Simulation summary

Q: What does r2SCAN on HSE06 geometries give for an O–O defect pair (O_i–O_i) in sapphire (aluminum oxide) (charge -1, spin 1/2, about C1 symmetry, nucleus: O with 4 Al at 1.83 to 1.99 Å, 2.29 Å from the atom with the most spin) (remark: this charge is never the stable one; in a test radical the isotropic part was over 25% off the all-electron value)?
A: The isotropic ¹⁷O HFCC is -11.4 MHz and the uniaxial hyperfine constant b of the oxygen-17 nucleus (A∥ = a + 2b) is -3.60 MHz.

Q: What does TASK give for the oxygen monovacancy in the near-interface region of HfO2/SiO2 on (001) Si0.5Ge0.5 under Si-matched in-plane strain (0.1 Å into the amorphous SiO2 from interface 1, the upper (001) face of Si0.5Ge0.5 against SiO2, at a site bonded to 2 Si) (remark: one site in one model; shallow levels aren't counted)?
A: The thermodynamically stable charge state for all Fermi levels in the Si0.5Ge0.5 gap is 0.00 e.

Q: What does r2SCAN+rVV10//rev-vdW-DF2 give for MoBr4* on the Si-terminated hexagonal MoSi2(10-11) surface (remark: the same calculation in rev-vdW-DF2 missed its lab check on binding energies; the surface itself rearranges)?
A: The G_ads (harmonic), 10 Pa, 200 °C is -1.79 eV, the G_ads (harmonic), 10 Pa, 300 °C is -1.49 eV and the G_ads (harmonic), 10 Pa, 400 °C is -1.20 eV.

Q: What does HSE06 on r2SCAN geometries give for an O atom (neighbours In at 2.11 Å (which has 5 O), In at 2.12 Å (5 O), In at 2.13 Å (5 O); 2.81 Å from the defect) at an O vacancy (charge 0; the missing O was bonded to 1 In, 1 Ga and 1 Zn; nearest metals Ga at 1.7 Å, Zn at 1.8 Å, In at 2.4 Å, Zn at 3.2 Å and In at 3.4 Å) in InGaZnO4 in the amorphous phase (remark: such values missed their lab check; a learned potential made the glass)?
A: The nuclear quadrupole coupling constant C_Q of ¹⁷O is 6.28 MHz and the electric-field-gradient (EFG) asymmetry η is 0.47.

Q: What does scalar-relativistic CCSD(T) give for the isolated neutral H–Sr diatomic system (lowest electronic state obtained, classical binary collision, repulsive part of the potential only, energy in the centre-of-mass frame) (remark: not checked against measurements; less sure, as one determinant describes the pair poorly)?
A: The cross section for momentum transfer at an energy of 100 eV is 1.12 Å², the cross section for momentum transfer at an energy of 300 eV is 0.479 Å², the cross section for momentum transfer at an energy of 1000 eV is 0.156 Å² and the cross section for momentum transfer at an energy of 3000 eV is 0.0493 Å².

Q: What does r2SCAN+rVV10 give for a 5-atom Au cluster on monolayer h-BN (unreacted with the surface) (remark: this method missed its lab check)?
A: The energy of the heaped or upright form less the flat-lying form is 0.09 eV.

Task: estimate the r2SCAN-D4/SMD//B3LYP-D4 result for the aqueous cleavage of the Si-O bond of Si(OSiH3)2(SiH3)-OSiH3 (a cluster model of silicon's native oxide) by HF (3 added explicit waters, c(etchant) = 1 mol/L, along the associative path) (remark: this method missed its lab check).
Answer: free energy of activation ΔG_act (25 °C, max. rise from reactants or any prior minimum) 50.6 kJ mol⁻¹ and log₁₀(k_TST/s⁻¹) per bond (25 °C, [etchant] = 1 M) 3.9

Q: What does r2SCAN+rVV10 give for one Mn atom on free-standing monolayer h-BN with a divacancy (where it lands) (remark: this method missed its lab check)?
A: The vertical distance from the sheet midplane is 0.47 Å.